| Formula | Symmetry | Case | Functional | Remark | Result | measured |
|---|---|---|---|---|---|---|
| wurtzite cadmium monosulfide | - | mercury-for-cadmium substitution, 1 in 18 | evGW0@r²SCAN | - | computed largest gap near E$_{F}$ 1.965 eV; computed energy separation between the highest filled and lowest empty states 1.965 eV | undoped CdS (P63mc): band gap = 2.4 eV (295 K) |
| Hf$_{5}$IrGa$_{2}$ | Fmmm, no. 69 | neutral gallium vacancy, 32-atom cell | r2SCAN | - | average outward displacement of the defect's nearest neighbors -0.015 Å; largest atomic shift in the host crystal 0.303 Å | - |
| TiNi$_{2}$Si$_{2}$ | I4/mmm, no. 139 | - | HSE06 | - | B$_{0}$ 183 GPa | - |
| TiNiSnS$_{3}$ | P2$_{1}$/m, no. 11 | - | HSE06 | doubtful: it includes the strain energy of another functional's geometry | heat of formation -0.85 eV per atom | - |
| Zn3SSe2 | I-4m2 | (100) surface, 5.9 Å film | PBEsol | - | γ$_{surf}$ 0.47 J/m2 | - |
| AlB3N3P | Imm2 | - | vdW-DF-cx | - | computed E$_{gap}$ 0.00 eV | - |
| VW7 | P4/mmm | neutral W vacancy (site 2 of 4), 32-atom cell, V-rich | BEEF-vdW | doubtful: it includes the strain energy of another functional's geometry | defect formation enthalpy ΔH$_{f}$ 3.91 eV | - |
| Ni$_{2}$In$_{3}$ | P$\bar{3}$m1, no. 164 | ruthenium-for-nickel substitution, 1 in 12 | HSE06 | - | N(E) within ~0.4 eV of E$_{F}$ 0.284 states/eV per atom | - |
| Al<sub>5</sub>GaInP<sub>7</sub> | R3m | neutral P-on-Al antisite (site 3 of 5), 42-atom cell, from the pure elements | r2SCAN | doubtful: it includes the strain energy of another functional's geometry | defect formation enthalpy ΔH$_{f}$ 3.46 eV | - |
| Nb$_{2}$VMo | Fm$\bar{3}$m, no. 225 | - | PBEsol | - | average volume per atom 15.8 Å3/atom | - |
| BaMnP$_{2}$O$_{7}$ | P$\bar{1}$, no. 2 | neutral phosphorus antisite on the manganese site, 44-atom cell, from the pure elements | PBEsol | - | defect formation enthalpy ΔH$_{f}$ 3.01 eV | - |
| Na$_{4}$MgSiGeSe$_{6}$ | P1, no. 1 | - | HSE06 | - | heat of formation -1.04 eV per atom | - |
| TiV | P4/nmm, no. 129 | niobium-for-titanium substitution, 1 in 16 | PBEsol | - | N(E) within ~0.4 eV of E$_{F}$ 1.550 states/eV per atom | - |
| CuAl2-type Ta$_{2}$Ni | I4/mcm, no. 140 | gold-for-nickel substitution, 1 in 8 | PET-OMat-S (machine-learned potential) | - | substitution energy E$_{sub}$ 1.04 eV | - |
| MgCd$_{2}$SeTe$_{2}$ | Imm2, no. 44 | gallium-for-cadmium substitution (next to 2 Se and 2 Te), 1 in 10 | PBEsol | - | substitution energy E$_{sub}$ 0.94 eV | - |
| NaP | P212121 | (001) surface, 15.1 Å film | HSE06 | - | γ$_{surf}$ 0.30 J/m2 | - |